{"compound": "monoclinic hafnium oxide", "space_group": "#14", "system": "strontium–copper complex (Sr_Hf–Cu_i), charge +1, atom: Sr with 7 O at 2.27 to 2.49 Å, part of the defect", "method": "PBEsol ΔSCF on r2SCAN geometries", "remark": "such values missed their lab check, which had only other elements", "Sr 3d XPS chemical shift vs. Sr on the Hf site (q = -2) [eV]": 0.73}